Crystal  System  Theory  Remark  Harmonic O-H stretching frequency [1/cm]  Bond length d(O-H) [angstrom]  q_Bader(H) [e]
interstitial hydrogen in amorphous indium niobium oxide (In:Nb = 5:1)  q = +1, hydroxyl site: O coordinated by In (2.20 Å), In (2.22 Å), In (2.29 Å), next O 1.54 Å away from H  r2SCAN  a learned potential made the glass; this method's wavenumbers just missed their lab check  2723  1.014  0.62